First-principles data

We ran r²SCAN on Li replacing Ag (Li_{Ag}) in Mo7Ag (space group C2/m, No. 12) (substituted fraction x = 1/4) and found that its substitution energy E_sub is -0.6 eV.